Computed values

Calculations on hexagonal Pd₂Si [#189] (off-stoichiometric, +0.2 at.% Pd) with r²SCAN + transition-state theory with r²SCAN vibrations (remark: this method missed its lab check on diffusion in compounds; the vibrations may not be converged with the k-points; the crystal distorts easily, so it may depend on the cell; may be far off, as the crystal is nearly unstable; a lower path may exist) yield a log10 of the net-transport (not tracer) diffusivity of Pd in cm²/s at 100 °C (in the basal plane) of -12.5, a log10 of the net-transport (not tracer) diffusivity of Pd in cm²/s at 300 °C (in the basal plane) of -10.4, a log10 of the net-transport (not tracer) diffusivity of Pd in cm²/s at 400 °C (in the basal plane) of -9.8 and a prefactor of the net-transport (not tracer) diffusivity of Pd (in the basal plane) of 3e-07 cm²/s.